First-principles data

compound  space group  functional  result
YbPdSn2  Cmcm, no. 63  r2SCAN meta-GGA  resistivity times mean free path along worst axis 18.0 ×10⁻¹⁶ Ω m²
Zn4Ga  C2/m, no. 12  r2SCAN meta-GGA  resistivity times mean free path along worst axis 14.7 ×10⁻¹⁶ Ω m²
SrPt2Ga5  Immm, no. 71  r2SCAN meta-GGA  resistivity times mean free path along worst axis 23.4 ×10⁻¹⁶ Ω m²
TmZn3  Pnma, no. 62  r2SCAN meta-GGA  resistivity times mean free path along worst axis 25.5 ×10⁻¹⁶ Ω m²
La4RuGe  C2/c, no. 15  r2SCAN meta-GGA  resistivity times mean free path along worst axis 47.0 ×10⁻¹⁶ Ω m²; spin polarisation of current 13 %
EuNiSi2  Cmcm  r2SCAN meta-GGA  resistivity times mean free path along worst axis 30.3 ×10⁻¹⁶ Ω m²
RuCuP  Pmn2_1, no. 31  r2SCAN meta-GGA  resistivity times mean free path along worst axis 23.9 ×10⁻¹⁶ Ω m²
LaPdAgAl2  P4/nmm  r2SCAN meta-GGA  resistivity times mean free path along worst axis 25.7 ×10⁻¹⁶ Ω m²
Cr2Rh9Pd  P4/mmm, no. 123  r2SCAN meta-GGA  resistivity times mean free path along worst axis 8.74 ×10⁻¹⁶ Ω m²; spin polarisation of current 28 %
Sr2Au4Zn3Bi  P-4m2  r2SCAN meta-GGA  resistivity times mean free path along worst axis 41.3 ×10⁻¹⁶ Ω m²
LiHoGe  P-62m, no. 189  r2SCAN meta-GGA  resistivity times mean free path along worst axis 452 ×10⁻¹⁶ Ω m²
LaMgGeSi  I4_1/amd, no. 141  r2SCAN meta-GGA  resistivity times mean free path along worst axis 59.0 ×10⁻¹⁶ Ω m²
MgCu4  I4/m  r2SCAN meta-GGA  resistivity times mean free path along worst axis 7.85 ×10⁻¹⁶ Ω m²
YAu2Zn3  C2/m, no. 12  r2SCAN meta-GGA  resistivity times mean free path along worst axis 31.3 ×10⁻¹⁶ Ω m²
V6NiRh5  Immm  r2SCAN meta-GGA  resistivity times mean free path along worst axis 15.1 ×10⁻¹⁶ Ω m²
Ba2CuAu6Ge  R-3m, no. 166  r2SCAN meta-GGA  resistivity times mean free path along worst axis 30.2 ×10⁻¹⁶ Ω m²
Nb3Si  I-4, no. 82  r2SCAN meta-GGA  resistivity times mean free path along worst axis 46.9 ×10⁻¹⁶ Ω m²
Ni2Al  Pnma, no. 62  r2SCAN meta-GGA  resistivity times mean free path along worst axis 9.42 ×10⁻¹⁶ Ω m²
ThOs2B2  Fddd  r2SCAN meta-GGA  resistivity times mean free path along worst axis 29.4 ×10⁻¹⁶ Ω m²
NaAc2MnO6  P2_1/c, no. 14  r²SCAN+U  resistivity times mean free path along worst axis 82.8 ×10⁻¹⁶ Ω m²; spin polarisation of current 100 %
Y2Sc6Zr  P-62m  r2SCAN meta-GGA  resistivity times mean free path along worst axis 40.0 ×10⁻¹⁶ Ω m²; spin polarisation of current 3 %
Ca3RhAu2  Pnma  r2SCAN meta-GGA  resistivity times mean free path along worst axis 36.3 ×10⁻¹⁶ Ω m²
TmNiGa4  Cmcm, no. 63  r2SCAN meta-GGA  resistivity times mean free path along worst axis 25.7 ×10⁻¹⁶ Ω m²
Sr3CaAu  Cm, no. 8  r2SCAN meta-GGA  resistivity times mean free path along worst axis 55.5 ×10⁻¹⁶ Ω m²; spin polarisation of current -11 %
Y2Zn2Sn  P4/mbm, no. 127  r2SCAN meta-GGA  resistivity times mean free path along worst axis 34.6 ×10⁻¹⁶ Ω m²
Ta5WMn4  P4/mmm, no. 123  r2SCAN meta-GGA  resistivity times mean free path along worst axis 23.3 ×10⁻¹⁶ Ω m²
Ti4CrZn3  P4/mmm  r2SCAN meta-GGA  resistivity times mean free path along worst axis 231 ×10⁻¹⁶ Ω m²
Y4Co2In5  P2/m  r2SCAN meta-GGA  resistivity times mean free path along worst axis 34.5 ×10⁻¹⁶ Ω m²; spin polarisation of current 24 %
Sc8CoZn3  P6_3mc, no. 186  r2SCAN meta-GGA  resistivity times mean free path along worst axis 48.3 ×10⁻¹⁶ Ω m²
CsYbGaTe3  Cmcm, no. 63  r²SCAN+rVV10  resistivity times mean free path along worst axis 731 ×10⁻¹⁶ Ω m²; spin polarisation of current 31 %
Zr5Pd  P4/mmm, no. 123  r2SCAN meta-GGA  resistivity times mean free path along worst axis 22.0 ×10⁻¹⁶ Ω m²
Ca2Au3  Cmcm, no. 63  r2SCAN meta-GGA  resistivity times mean free path along worst axis 21.8 ×10⁻¹⁶ Ω m²